Calculated properties

Crystal  Space group  Theory  Result
Ga8MgPt6  R-3  r2SCAN meta-GGA  density of states at the Fermi level with spin-orbit coupling 0.21 per eV per atom
AuGaLa2  P2_1/m  r2SCAN meta-GGA  density of states at the Fermi level with spin-orbit coupling 0.74 per eV per atom
Au2Ca2Ga3Mg  Cm  r2SCAN meta-GGA  density of states at the Fermi level with spin-orbit coupling 0.41 per eV per atom
ordered Ba0.5Sr0.5Hg2  P6/mmm  r2SCAN meta-GGA  density of states at the Fermi level with spin-orbit coupling 0.73 per eV per atom
YSc2Sb  Cmcm  r2SCAN+rVV10  density of states at the Fermi level with spin-orbit coupling 0.57 per eV per atom
Hf6InMg  P4/mmm  r2SCAN meta-GGA  density of states at the Fermi level with spin-orbit coupling 0.89 per eV per atom
CrMo4Ta5  P4/mmm  r2SCAN meta-GGA  density of states at the Fermi level with spin-orbit coupling 0.67 per eV per atom
BiMg2Rh  P4/mmm  r2SCAN meta-GGA  density of states at the Fermi level with spin-orbit coupling 0.29 per eV per atom
AuSn  Fm-3m  r2SCAN meta-GGA  density of states at the Fermi level with spin-orbit coupling 0.44 per eV per atom
IrNiY2  Amm2  r2SCAN meta-GGA  density of states at the Fermi level with spin-orbit coupling 0.61 per eV per atom; SOC-corrected cohesive energy 5.41 eV atom⁻¹
Al12AuLa4  Im-3m  r2SCAN meta-GGA  density of states at the Fermi level with spin-orbit coupling 0.39 per eV per atom
Ni6CuSb  P-6m2  r2SCAN meta-GGA  density of states at the Fermi level with spin-orbit coupling 0.81 per eV per atom
Co3Hf2Ni4  Fmmm  r2SCAN meta-GGA  density of states at the Fermi level with spin-orbit coupling 0.70 per eV per atom; SOC-corrected cohesive energy 5.26 eV atom⁻¹
CaPt6Sc5  Cmmm  r2SCAN meta-GGA  density of states at the Fermi level with spin-orbit coupling 0.52 per eV per atom; SOC-corrected cohesive energy 5.63 eV atom⁻¹
Cs3Pu3S8Sb  R-3m  r2SCAN+rVV10  density of states at the Fermi level with spin-orbit coupling 0.74 per eV per atom
CaRh4Bi12  Im-3  r2SCAN+rVV10  density of states at the Fermi level with spin-orbit coupling 0.37 per eV per atom